At the r2SCAN meta-GGA level, the (11-20) surface of ZrTiVMn3 (P-3m1) shows a surface energy of 2.0 J/m2.
According to r2SCAN meta-GGA, monoclinic Mo3Al4B2 (No. 11) has a density of 5.90 g/cm³, an energy above competing phases of 139 meV/atom, a cohesive energy of 5.15 eV/atom and a states at Fermi level of 0.49 per eV per atom.
At the r2SCAN meta-GGA level, a (20-21) slab of C14 Laves phase NbFe2 shows a surface energy of 2.7 J/m2.
At the HSE06 hybrid DFT level, Ba2Hg6Sc3CrRu4O24 (R-3) shows a calculated band gap of 1.4 eV.
According to r2SCAN+rVV10, GaAlSbSe (P-3m1) (orbitals: Al Ga Sb Se) has a share of Se s in the states at a free layer's Fermi level of 1 % and a share of Se p in the states at a free layer's Fermi level of 2 %.
At the r2SCAN meta-GGA level, orthorhombic ZnFe2GeN4 (No. 17) shows a largest atomic moment of 3.29 μB and a magnetisation of 0.00 T.
At the r2SCAN+rVV10 level, monoclinic In2SnO5 (No. 11) shows a volume of 12 Å³/atom.
At the r2SCAN meta-GGA level, monoclinic CuMgOF2 (No. 10) shows a magnetic moment of 0.0 μB/atom.
According to r2SCAN meta-GGA, monoclinic CuV2S4 (No. 8) has a magnetic moment of 0.4 μB/atom.
According to r2SCAN meta-GGA, triclinic HfZr4C4 (No. 2) has a calculated band gap of 0.0 eV.
According to r2SCAN meta-GGA, MgInZrN3 (Imm2) has a formation energy of -1.0 eV/atom.
At the r2SCAN meta-GGA level, skutterudite CoP3 shows a formation energy of -0.5 eV/atom. Measurements on CoP3 (Im-3) find a formation enthalpy of -204.7 kJ/mol, or -0.5304 eV/atom (298 K, relative to white phosphorus).
At the r2SCAN+U level, CoPtGa2O6 (C2/c) shows a volume of 11 Å³/atom.
At the r2SCAN meta-GGA level, tetragonal Sc2Co2NiCuIn2 (No. 115) shows a magnetic moment of 0.0 μB/atom.
At the r2SCAN+U+rVV10 level, SnV2O5 (P21/c) shows a volume of 11 Å³/atom.
At the r2SCAN+rVV10 level, K3SmSb2 (Cmce) (no spin) shows a volume of 41 Å³/atom.